Calculated properties

formula & space group & system & theory & result \\
\hline
Mg3H4O5 & P-3m1 & neutral H vacancy (site 2 of 2), 48-atom host supercell & rev-vdW-DF2 & mean outward shift of the defect site's first shell of neighbours -0.202 Å; largest shift of a host atom 0.414 Å \\
intermetallic AuCuSn2 & P-3m1 & - & SevenNet-0 (machine-learned potential) & shear modulus (Hill average) 14.58 GPa; Young's modulus (Hill average) 41.09 GPa; elastic constant C11 93.58 GPa; elastic constant C12 73.84 GPa; elastic constant C13 60.33 GPa; elastic constant C33 102.8 GPa \\